Within r2SCAN, the (11-20) face of Zn<sub>2</sub>YbAs<sub>2</sub> (space group P-3m1) (4.1 Å thin film) is found to have a mean NN distance of 2.538 Å, a distance between the top and bottom atomic planes of the slab of 2.407 Å and a shortest interatomic contact of 2.454 Å.